Simulation summary

When Os diffusing by the vacancy mechanism in niobium diboride (No. 191) (occupying the Nb lattice site, associated with a missing Nb atom) is calculated with RPBE on r²SCAN geometries (remark: the same calculation in r2SCAN missed its lab check), the activation energy of diffusion at a fixed vacancy concentration is 4.43 eV.

We ran PBEsol on r²SCAN geometries on Ag diffusing by the vacancy mechanism in molybdenum monocarbide (No. 187) (occupying the Mo lattice site, associated with a missing Mo atom) (remark: the same calculation in r2SCAN missed its lab check) and found that its activation energy of diffusion at a fixed vacancy concentration is 2.53 eV.

When Ir diffusing by the vacancy mechanism in vanadium mononitride (No. 187) (occupying the V lattice site, associated with a missing V atom) is calculated with RPBE on r²SCAN geometries (remark: the same calculation in r2SCAN missed its lab check), the activation energy of diffusion at a fixed vacancy concentration is 2.09 eV.

When Mo diffusing by the vacancy mechanism in Nb4N3 (No. 139) (occupying the Nb lattice site, associated with a missing Nb atom) is calculated with r2SCAN meta-GGA (remark: this method missed its lab check), the activation energy of diffusion at a fixed vacancy concentration is 3.53 eV.